Calculated properties

hexagonal NiSrO3, at p = 3 GPa
functional: r²SCAN
mean electron effective mass: 1.32 electron masses

BaS (space group Pm-3m)
functional: GGA-PBEsol
mean electron effective mass: 0.34 electron masses

Al6Si5 (space group R-3c)
functional: GGA-PBEsol
mean electron effective mass: 0.25 electron masses

trigonal AlGaPAs (space group P3m1, no. 156), (0001) biaxial strain, ε∥ = +3%, ε⊥ = 0
functional: BEEF-vdW
mean electron effective mass: 0.07 electron masses

monoclinic Ga2Al2S5Se (space group C2, no. 5), (001) in-plane biaxial strain of +1.5%
functional: GGA-PBEsol
mean electron effective mass: 0.12 electron masses

tetragonal AlGeTaO6 (space group P42nm, no. 102)
functional: OFR2
mean electron effective mass: 0.73 electron masses

cubic TlBiF6 (space group Fm-3m, no. 225), uniaxial strain ∥ [001]: +2.4%, transverse dimensions constant
functional: GGA-PBEsol
mean electron effective mass: 0.40 electron masses

monoclinic SnGeSi4N8 (space group Pm, no. 6), uniaxial [100] strain of -0.5%
functional: mBJ
mean electron effective mass: 0.50 electron masses

monoclinic Al8PAs3Sb4 (space group C2, no. 5), uniaxial strain ∥ [010]: +1.5%, transverse dimensions constant
functional: optB88-vdW
mean electron effective mass: 0.34 electron masses

monoclinic GaNiLa2O6 (space group C2/m, no. 12), FM
functional: HSE
mean electron effective mass: 1.63 electron masses

orthorhombic TiSSe (space group I212121, no. 24), uniaxial strain ∥ [010]: +2%, transverse dimensions constant
functional: GFN1-xTB (tight binding)
remark: doubtful: it relaxed to a cell whose proportions differ from the given one's by over 8%
mean electron effective mass: 2.96 electron masses

tetragonal CO2 (space group P42/mnm, no. 136), at p = 2 GPa
functional: LDA
mean electron effective mass: 1.09 electron masses

γ-MgH2 (space group Pbcn)
functional: TM
mean electron effective mass: 0.54 electron masses

monoclinic CsH3Cd2S2O10 (space group C2/m, no. 12)
functional: HLE17
mean electron effective mass: 0.58 electron masses

anorpiment (As2S3), at p = 2 GPa
functional: r²SCAN
mean electron effective mass: 0.66 electron masses

monoclinic C10H8N2S2 (space group P21/c, no. 14), at p = 1 GPa
functional: r²SCAN+D3(BJ)
mean electron effective mass: 1.38 electron masses

orthorhombic HfSrSe3 (space group Cmcm, no. 63)
functional: r²SCAN
mean electron effective mass: 0.27 electron masses

orthorhombic BiLi9Sb2 (space group Immm, no. 71), (001) in-plane biaxial strain of +1.5%
functional: HSE
remark: doubtful
mean electron effective mass: 0.33 electron masses

orthorhombic NbScBa2O6 (space group Amm2, no. 38), (010) in-plane biaxial strain of -3%
functional: GGA-PBEsol
remark: doubtful
mean electron effective mass: 0.85 electron masses

orthorhombic SbNO2F6 (space group Cmmm, no. 65)
functional: r²SCAN+D3(BJ)
remark: doubtful
mean electron effective mass: 7.16 electron masses

monoclinic NbGaO4 (space group C2/m, no. 12), uniaxial [100] strain of -0.75%
functional: LDA
mean electron effective mass: 1.68 electron masses

Al2GeS (space group I-42d), at 2 GPa
functional: optB88-vdW
mean electron effective mass: 0.33 electron masses

rhombohedral LaCsS2 (space group R-3m, no. 166)
functional: r²SCAN
mean electron effective mass: 0.58 electron masses

monoclinic C2As2F12N2Te4 (space group P21/c, no. 14), at p = 2 GPa
functional: LDA
mean electron effective mass: 1.33 electron masses